Dy2Mo2O7 in I41/a; r2SCAN+U; Curie temperature excluding 4f moments: 116 K; magnetic ordering temperature in the mean-field approximation with 4f moments omitted: 177 K; paramagnetic Curie temperature θp with 4f moments omitted: 177 K; magnon band width: 66 meV; magnon stiffness constant D: 100 meV Å²; exchange stiffness constant Aex: 1.2 pJ/m
SmCrO4 in I4122; r2SCAN+U; Curie temperature excluding 4f moments: 33 K; magnetic ordering temperature in the mean-field approximation with 4f moments omitted: 46 K; paramagnetic Curie temperature θp with 4f moments omitted: 46 K; magnon band width: 46 meV; magnon stiffness constant D: 77 meV Å²; exchange stiffness constant Aex: 0.37 pJ/m
tetragonal TmCrO4 in I4_122, #98; r2SCAN+U; Curie temperature excluding 4f moments: 49 K; magnetic ordering temperature in the mean-field approximation with 4f moments omitted: 69 K; paramagnetic Curie temperature θp with 4f moments omitted: 69 K; magnon band width: 68 meV; magnon stiffness constant D: 103 meV Å²; exchange stiffness constant Aex: 0.54 pJ/m
tetragonal HoFe2Ge2 in I4/mmm, #139; r2SCAN; Curie temperature excluding 4f moments: 1120 K; magnetic ordering temperature in the mean-field approximation with 4f moments omitted: 1720 K; paramagnetic Curie temperature θp with 4f moments omitted: 1720 K; magnon band width: 685 meV
perovskite NdTiO3; r2SCAN+U; Curie temperature excluding 4f moments: 38 K; magnetic ordering temperature in the mean-field approximation with 4f moments omitted: 53 K; paramagnetic Curie temperature θp with 4f moments omitted: 53 K; magnon band width: 52 meV; magnon stiffness constant D: 74 meV Å²; exchange stiffness constant Aex: 0.48 pJ/m
perovskite NdMnO3; r2SCAN+U; Curie temperature excluding 4f moments: 167 K; magnetic ordering temperature in the mean-field approximation with 4f moments omitted: 265 K; paramagnetic Curie temperature θp with 4f moments omitted: 265 K; magnon band width: 72 meV; magnon stiffness constant D: 63 meV Å²; exchange stiffness constant Aex: 1.7 pJ/m
cubic Ba2NdIrO6 in Fm-3m, #225; r2SCAN; Curie temperature excluding 4f moments: 280 K; magnetic ordering temperature in the mean-field approximation with 4f moments omitted: 355 K; paramagnetic Curie temperature θp with 4f moments omitted: 355 K; magnon band width: 126 meV